Na3Cl2I [P-3m1] (+0.8% isotropic strain within the (0001) plane) was studied in PET-MAD-S 1.6 (machine-learned potential), where its lowest q = 0 optical phonon frequency ν_opt (minus sign if imaginary) equals 65.66 cm⁻¹.